r2SCAN+U predicts that Fe2O(PO4) [C2/c] has a Λ$_{50}$ (r2SCAN+U phonon BTE, 300 K) of 9.7 nm and a four-phonon contribution to the total scattering rate of heat-carrying phonons at 300 K (BTE, r2SCAN+U) of 15.3 %.
r2SCAN+U gives Cu2ScO4 [C2/c] a Λ$_{50}$ (r2SCAN+U phonon BTE, 300 K) of 44.5 nm, a four-phonon contribution to the total scattering rate of heat-carrying phonons at 300 K (BTE, r2SCAN+U) of 3.1 % and a Δκ$_{lat}$/κ$_{lat}$ on full isotopic enrichment of every element (r2SCAN+U, 300 K) of 1.3 %.
r2SCAN+U gives NiSn(BO$_{3}$)$_{2}$ [R$\bar{3}$] a Λ$_{50}$ (r2SCAN+U phonon BTE, 300 K) of 66.3 nm and a four-phonon contribution to the total scattering rate of heat-carrying phonons at 300 K (BTE, r2SCAN+U) of 3.3 %.
r2SCAN+U gives Ca$_{2}$CuNi$_{2}$V$_{3}$O$_{12}$ [C2/c] a Λ$_{50}$ (r2SCAN+U phonon BTE, 300 K) of 23.5 nm and a four-phonon contribution to the total scattering rate of heat-carrying phonons at 300 K (BTE, r2SCAN+U) of 13.0 %.